Calculated properties

Compound  Space group  Functional  Net moment [μB per atom]
Sc-Zr-Mn compound ScZrMn₄  P-3m1, no. 164  r2SCAN  0.00